r2SCAN meta-GGA run on BaSr (I41/amd), (110)-oriented surface, 10.1 Å film finished: mean density of states in a window of roughly ±0.2 eV centred on EF = 1.291 states/eV per atom
DFT (PBEsol) run on BaPdI4O12 (P1), F atom occupying an O lattice site (F_O) (site 4 of 12), 8.33% F (remark: doubtful: the result may have an error that comes from the set-up or the analysis) finished: maximum local spin moment = 0.149 Bohr magnetons
PBEsol+U run on Ag2Cu3F8 (C2/m), (110)-oriented surface, 5.1 Å film finished: maximum local spin moment = 0.001 Bohr magnetons
HSE03 run on Ag2PbBr4 (C2/m), (110)-oriented surface, 4.2 Å film (remark: doubtful: it includes the strain energy of another functional's geometry) finished: surface energy γ = 0.17 J/m2
DFT (PBEsol) run on Ba2TiFeO6 (Fm-3m) (remark: doubtful: the cell isn't fully relaxed) finished: mean density of states in a window of roughly ±0.4 eV centred on EF = 0.354 states/eV per atom, spin polarization near the Fermi level = -73.11 %, maximum local spin moment = 1.642 Bohr magnetons
PET-OMAD-S+D3(BJ) (machine-learned potential) run on CsSrBr3 (R-3), (11-20)-oriented surface, 8.1 Å film finished: surface energy γ = 0.28 J/m2
PET-OMat-S (machine-learned potential) run on VPt3Se8 (P2/m), neutral antisite Se on the Pt sublattice (Se_Pt) (site 2 of 3), 24-atom cell, from the pure elements (remark: doubtful: it includes the strain energy of another functional's geometry) finished: energy of formation = 1.85 eV
DFT (PBEsol) run on HfZrCoAs, thin (100)-oriented layer, about 10 Å thick (on the ordered crystal's own axes), with Bi for the outermost As finished: workfunction = 4.09 eV
DFT (PBEsol) run on Pd8Cu (I4/mmm), (110)-oriented surface, 5.8 Å film finished: workfunction = 5.20 eV
DFT (PBEsol) run on CoAuCu4Sn6 (C2/m) finished: bulk modulus = 102 GPa
r2SCAN meta-GGA run on ZnMnAsO (P4/nmm), neutral As-on-Mn antisite, 32-atom cell finished: mean density of states in a window of roughly ±0.4 eV centred on EF = 0.278 states/eV per atom, spin polarization near the Fermi level = 16.45 %, total spin magnetic moment of the cell = 5.402 Bohr magnetons, maximum local spin moment = 4.135 Bohr magnetons
HSE06 hybrid DFT run on Nb2S (C2/m), Cl atom occupying a S lattice site (Cl_S) (site 1 of 2), 1 in 12 (remark: doubtful: it includes the strain energy of another functional's geometry) finished: substitution energy = 1.85 eV
optB88-vdW run on Ag2ClF2 (Fddd), (001)-oriented surface, 7.1 Å film finished: surface energy γ = 0.40 J/m2
HSE06 hybrid DFT run on Tl2TeCl2Br4 (C2/m), (001) surface, 12.1 Å film finished: surface energy γ = 0.04 J/m2
rVV10 run on 2H-WSe2 (P63/mmc), Li atom occupying a W lattice site (Li_W), 1 in 18 (remark: doubtful) finished: substitution energy = 2.36 eV
r2SCAN meta-GGA run on Li4CuCl5 (R3m), neutral Cl vacancy (V_Cl) (site 4 of 5), 40-atom cell finished: total spin magnetic moment of the cell = 1 Bohr magnetons, maximum local spin moment = 0.040 Bohr magnetons
HSE06 hybrid DFT run on Cs2Pb2STe2 (C2/m), (010) surface, 5.2 Å film finished: average nearest-neighbor distance = 2.944 Å, separation of the film's two opposite outermost atomic planes = 3.878 Å, closest atom–atom distance = 2.689 Å
DFT (PBEsol) run on La2Zr2GeO9 (C2/m) finished: E_form = -3.12 eV atom⁻¹
r²SCAN+D3(BJ) run on In5P3Sb2 (C2), (100)-oriented surface, 4.8 Å film (remark: doubtful: it includes the strain energy of another functional's geometry) finished: surface energy γ = 0.96 J/m2
r2SCAN meta-GGA run on Ir2S3 (Pbcn), (010) surface, 12.0 Å film finished: calculated band gap Eg = 0.19 eV
r²SCAN+rVV10+SOC run on YAuBi2 (P4/mmm), Pb atom occupying a Bi lattice site (Pb_Bi), 1 in 16 finished: mean density of states in a window of roughly ±0.4 eV centred on EF = 0.445 states/eV per atom
MVS run on Pd8SbTe2, (100) film, about 7 Å thick (on the ordered crystal's own axes) finished: workfunction = 4.64 eV
DFT (PBEsol) run on Fr2NaLi3P2 (Pm) finished: modulus of rigidity (Hill average) = 9.69 GPa, Young's modulus (Voigt–Reuss–Hill average) = 24.66 GPa, highest phonon frequency at q = 0 for the cell used in the calculation = 431.9 cm⁻¹, energy of mixing ΔE_mix (reference states: FrNa2P and FrLi2P, both in space group Pmmn) = 28.86 meV atom⁻¹, ν_VRH = 0.272, polycrystalline longitudinal elastic wave velocity vl = 2.685 km s⁻¹
DFT (PBEsol) run on Sm6O6TeS2 (P-31m) finished: mass per unit volume = 7.354 g/cm^3, average nearest-neighbor distance = 2.410 Å, a = 6.723 Å, lattice constant c = 6.864 Å, mean S–neighbor distance (6 nearest neighbors) = 2.976 Å, mean Te–neighbor distance (6 nearest neighbors) = 3.043 Å